Computed values

Cs2AlGaF8 in I4/mmm | r2SCAN meta-GGA | one-third of the trace of the high-frequency dielectric tensor 2.219 | static refractive index n(0) averaged over directions 1.490 | optical birefringence (extraordinary minus ordinary) -0.017